Computed values

formula	symmetry	method	ε″ (interband, 3 eV)	ε″ (interband, 5 eV)
MgAg2Zn2Ga2	C2/m	DFT (r2SCAN)	12	2.5